Simulation summary

bare Mo(110) versus β-Si3N4(0001) with 6.0 OH and 6.0 NH per nm², initial uptake of MoO2Cl2 after the inhibitor bis(dimethylamino)dimethylsilane (100 Pa; a layer with a one-molecule gap in each cell wherever it stays), precursor at 10 Pa
functional: transition-state theory on rev-vdW-DF2//r²SCAN+rVV10 (no better than guessing on published processes)
remark: this method missed its lab check on sticking probabilities; first steps on ideal surfaces, not a film's selectivity; the slab has a lower form; this approach missed its lab check on selectivity; uptake on Mo(110) is rough
log10 of the uptake rate on Mo(110) over that on hydroxylated Si3N4 at 550 °C: 5.5